Calculated properties

- Ag2PO3F [C2/c], F vacancy: r2SCAN with HSE06 band edges E(0/1+) - E_VBM 1.55 eV, E_CBM - E(0/1+) 1.13 eV, E(1-/0) - E_VBM 1.71 eV, E_CBM - E(1-/0) 0.96 eV
- C4H6AgN3(100) surface [No. 122], 2 H termination above NH2 (out of C2NH2), 2 C, 2 C (out of C2NH2) and 2 H: r2SCAN+rVV10 E_surf 0.19 J m-2